Computed values

Q: What does LDA give for FeCoPdPtB4 in Pm (1/1 superlattice)?
A: The N(E) within ~0.4 eV of E$_F$ is 0.313 states/eV per atom.

Task: estimate the PBE result for BaAsP in P6/mmm (1 + 1 superlattice).
Answer: N(E) within ~0.4 eV of E$_F$ 0.454 states/eV per atom

Task: estimate the LDA result for hcp Mg.
Answer: N(E) within ~0.4 eV of E$_F$ 0.413 states/eV per atom

Q: What does LAK give for ordered NiSe$_{0.5}$S$_{0.5}$ in R3m (1/1 SL)?
A: The N(E) within ~0.4 eV of E$_F$ is 0.510 states/eV per atom.